DFT results

According to r²SCAN on HSE06 geometries, Mn on Si's site in beta-Si3N4 [P63/m] (charge 0, spin 3/2, about Cs symmetry, nucleus: N with 2 Si at 1.69 to 1.72 Å and 1 Mn at 1.85 Å, 1.85 Å from the atom with the most spin, mean of 2 alike) has a ¹⁴N NQCC of -1.09 MHz and a net unpaired spin inside the atomic Voronoi polyhedron of 0.082 electrons. According to r²SCAN on HSE06 geometries, a vacancy on the Ga sublattice (V_Ga) in wurtzite GaN (charge -2, spin 1/2, about Cs symmetry, nucleus: N with 3 Ga at 1.84 to 1.85 Å, 3.53 Å from the atom with the most spin, mean of 3 alike) has a ¹⁴N NQCC of -2.26 MHz and a net unpaired spin inside the atomic Voronoi polyhedron of 0.035 electrons.